With r²SCAN+rVV10, we obtain for orthorhombic tungsten disulfide [#58] an elastic shear modulus of 102 GPa and a Young's modulus (Y) of 223 GPa. Measurements on WS2 (P63/mmc) find a Young's modulus of 302.4 GPa (monolayer).
With r²SCAN, for the best-conducting or the mean polarisation, we obtain for rhombohedral Li16Cu5Ge5Te3 [#160] (wavelength: 633, thickness: 10) an energy of the first plasmon for the polarisation of highest conductivity or averaged over polarisations of 2.03 eV.
Calculations on orthorhombic Cs2Co3CuAs4 [#21] with DFT-r2SCAN yield a density ρ of 5.90 g/cm³, a formation energy with respect to competing phases of 36 meV/atom, a cohesive energy (E_coh) of 3.42 eV atom⁻¹ and a DOS at the Fermi level of 0.52 per eV per atom.
Calculations on Hf2SnO6 [Pbcn] (gap: HSE06) with r²SCAN with the gap of HSE06, with independent particles yield a largest principal static electronic refractive index n(0) of 2.02 and a single-oscillator energy E_0 of 10.5 eV.